crystal	space group	theory	result	experiment
La2TiPd3As4	P-4m2	r2SCAN	calculated band gap 0.0 eV	-
Ra6Po5	C2/m	r2SCAN+rVV10	mean Bader charge (Ra) 1.29 e; mean Bader charge (Po) -1.44 e	-
SrPt4Sn	F-43m	r2SCAN	interband ε2 (3 eV) 14; interband ε2 (5 eV) 8.4	-
V2MnFe	P4/mmm	r2SCAN	volume 13 Å³/atom	-
SrTiVO5	C2/c	HSE06	sizes of the largest moments within atomic spheres (V) 0.72 μB	-
VP2O4Cl7	P-1	r2SCAN+rVV10	electrons per atom (filled shells, Cl 3p) 5.2; band centre from the valence band top (filled shells, Cl 3p) -2.03 eV	-
Zr2V3Ni	R-3m	r2SCAN	field gradient Vzz (Zr) -6.12 ×10²¹ V/m²; field gradient's asymmetry (Zr) 0.06; quadrupole coupling size (Zr) 26.0 MHz; highest NQR line (Zr) 7.81 MHz; field gradient Vzz (V) -2.46 ×10²¹ V/m²; field gradient's asymmetry (V) 0.15	-
Y4SbPTe2	P2/m	r2SCAN+rVV10	elastic constant (C11) 128 GPa; elastic constant (C12) 36.5 GPa; elastic constant (C13) 51.1 GPa; elastic constant (C22) 128 GPa; elastic constant (C23) 49.5 GPa; elastic constant (C33) 110 GPa	-
Y2CrPt4Ge3	P-4m2	r2SCAN	shear modulus 22.0 GPa; Young's modulus 62.6 GPa; Poisson ratio 0.43; density 11.1 g/cm³; hydrostatic bulk modulus 138 GPa; universal anisotropy index 6.4	-
Hf2Pd9Te	P4/mmm	r2SCAN	formation energy -0.7 eV/atom	-
RbMnBr3	P63cm	HSE06	calculated band gap 4.7 eV	-
BaPd2SnS4	C2	r2SCAN	calculated band gap 0.8 eV	-
InAlO3	R-3	HSE06	calculated band gap 4.3 eV	-
C16H24B2P2	P-1	r2SCAN+rVV10	energy above hull 151 meV/atom; cohesive energy 4.59 eV/atom; density 1.22 g/cm³	-
LuFe2B2	I4/mmm	r2SCAN	bulk modulus 195 GPa	-
HfRuAl5	P4/mmm	r2SCAN	resistivity times mean free path along worst axis 15.6 ×10⁻¹⁶ Ω m²	-
Sc12Co5Zn	Immm	r2SCAN	states at the Fermi level per eV per atom of its element (Sc 3d) 0.79; states at the Fermi level per eV per atom of its element (Co 3d) 0.42; states at the Fermi level per eV per atom of its element (Zn 3d) 0.008	-
Mg8PtCu2	C2/m	r2SCAN	mean Bader basin volume (Mg) 7.7 Å³; mean Bader basin volume (Pt) 53.1 Å³; mean Bader basin volume (Cu) 44.2 Å³	-
NbPt5	Cmmm	r2SCAN	mean Bader charge (Nb) 1.77 e; mean Bader charge (Pt) -0.35 e	-
NaLi3CrSbO6	C2	r2SCAN+U	formation energy -2.2 eV/atom	-
Ag3PtRh3O8	C2/m	HSE06	calculated least direct gap 2.26 eV; calculated band gap with spin-orbit coupling 2.15 eV; calculated least direct gap with spin-orbit coupling 2.30 eV	-
Sr2Au3Zn5	P-4m2	r2SCAN	reflectance (450 nm) 60 %; reflectance (550 nm) 75 %; reflectance (633 nm) 69 %; reflectance (650 nm) 68 %	-
Ni2VO3(PO4)	Cm	r2SCAN+U	electron effective mass 6.80 m_e	-
Mg4Rh7As6	Im-3m	r2SCAN	interband ε2 (0.5 eV) 43; interband ε2 (0.75 eV) 36; interband ε2 (1 eV) 17; interband ε2 (1.25 eV) 14; interband ε2 (1.5 eV) 22; interband ε2 (2 eV) 24	-
orthorhombic S	-	HSE06	calculated least direct gap 3.18 eV; calculated band gap with spin-orbit coupling 3.00 eV	band gap = 2.6 eV (300 K)
SrMgSn2	Pnma	r2SCAN	quadrupole coupling size (Mg) 3.02 MHz; highest NQR line (Mg) 0.882 MHz	-
BiCu(PO4)2	P21/m	r2SCAN+U	field gradient Vzz (Bi) 15.1 ×10²¹ V/m²; field gradient's asymmetry (Bi) 0.15; quadrupole coupling size (Bi) 154 MHz; highest NQR line (Bi) 25.6 MHz; field gradient Vzz (Cu) -14.8 ×10²¹ V/m²; field gradient's asymmetry (Cu) 0.85	-
La5Rh2Pt2	Cmce	r2SCAN	nearest neighbours (Rh–Rh) 2.91 Å; nearest neighbours (La–Rh) 3.02 Å; nearest neighbours (La–Pt) 3.06 Å	-
Co7Rh	P-6m2	r2SCAN	log moment slope with log volume 0.70; hydrostatic bulk modulus 221 GPa	-
Hf3Ni2Au3	P-62m	r2SCAN	interband ε2 (0.5 eV) 58; interband ε2 (0.75 eV) 45; interband ε2 (1 eV) 36; interband ε2 (1.25 eV) 38; interband ε2 (1.5 eV) 24; interband ε2 (2 eV) 13	-
MoRhCu	Imm2	r2SCAN	states at the Fermi level per eV per atom of its element (Mo 4d) 1.00; states at the Fermi level per eV per atom of its element (Rh 4d) 0.46; states at the Fermi level per eV per atom of its element (Cu 3d) 0.15	-
Zr4PdPt	Cmmm	r2SCAN	field gradient Vzz (Pd) -8.52 ×10²¹ V/m²; field gradient's asymmetry (Pd) 0.02; quadrupole coupling size (Pd) 136 MHz; highest NQR line (Pd) 40.8 MHz	-